Simulation summary

Ti_Ru at the RuAl(110)/α-quartz SiO2(0001) coincidence interface with O-terminated SiO2 (solute coverage 1 atom per 1.26 nm², 10:6 coincidence cell, 0° rotation, SiO2 strained 1.1% and -1%) was studied in r²SCAN (remark: not checked against measurements; an idealized interface, with no sites tried inside the SiO2; the partner has distorted; may not be fully relaxed; the host has moments that may be an artifact; the interface was relaxed in a higher electronic state; the conductor would break within itself first; the fracture surfaces are metastable; the bare oxygen-rich face may have a lower form), where its E_seg,FS (substitutional site in bulk RuAl, solute on the RuAl fracture surface, negative if favourable) equals -2.21 eV.